DFT results

| Compound | System | Method | Remark | Shortest Si_ads–Si_surf distance [Å] | Largest Si-H bond length inside the adsorbate [Å] |
|---|---|---|---|---|---|
| SiH3 on Si-terminated TaSi2(10-12) with 7.9 preadsorbed CH3O per nm² | slab area 1.53 × 10⁻¹⁴ cm² per cell | rev-vdW-DF2 | the surface itself rearranges; the layer rearranges into a lower form than its reference; the layer has a lower arrangement that the search missed; the search may have missed a lower arrangement of the layer; may include a further rebuilding of the surface | 2.39 | 1.51 |